Calculated properties

Formula, Symmetry, System, Method, Lowest optical phonon frequency at Γ (imaginary shown as negative) [1/cm]
AgGaTe₂ (silver gallium telluride), "I4̄2d, No. 122", "-2.25% strain along [110], no Poisson relaxation", DFT-PBEsol, 27.89
AuMg₃Zn₂, "Amm2, No. 38", -, PET-OMat-S (machine-learned potential), 63.09